First-principles data

Task: estimate the r2SCAN result for interstitial germanium diffusion in SiO2 (α-quartz, doubly positive) (remark: this method missed its lab check).
Answer: [0 0 1] migration barrier 0.17 eV